Computed values

| Compound | Space group | Functional | Result |
|---|---|---|---|
| Tl$_2$CaNiF$_6$ | Fm$\bar{3}$m | r²SCAN+U | magnitude of the Ni spin magnetic moment with spin-orbit coupling 1.76 Bohr magnetons |
| C$_6$H$_{14}$F$_2$MoN$_2$O$_4$ | C2/c | r²SCAN+rVV10 | Mo quadrupolar coupling constant C$_Q$ (absolute value) 4.39 MHz; frequency of the uppermost Mo NQR line 1.31 MHz; principal EFG component V$_{zz}$ at the F site 8.66 ×10²¹ V/m²; electric field gradient asymmetry η at the fluorine nucleus 0.15 |